Calculated properties

We ran HSE06 on r2SCAN geometries on a Ga atom (bonded to 4 O; 3.82 Å from the defect) (the higher in coupling of 2 such) at interstitial H (charge -1; as a hydroxyl; nearest metals Ga at 2.6 Å, Ga at 2.7 Å, In at 2.7 Å, In at 2.8 Å and In at 3.2 Å) in amorphous In-Ga-Zn oxide (In:Ga:Zn = 3:1:1) (remark: such values missed their lab check; a learned potential made the glass; metals trap two of the electrons, and in HSE06 such forms are almost never as stable as charge +1) and found that its ⁷¹Ga NMR quadrupolar coupling parameter C_Q is 7.9 MHz.
We ran harmonic transition-state theory on rev-vdW-DF2 on the reaction SiH3CH3* → CH3* + SiH3* on Si-terminated tetragonal WSi2(112) precovered with 18.5 W per nm² (1.24 nm² cell) (remark: this method missed its lab check on clean surfaces' barriers; the layer is metastable; only an estimate, as no saddle converged; further bonds break past the saddle) and found that its log10 of the fraction of gas-phase collisions with the surface that lead to reaction at 300 °C is 0.0.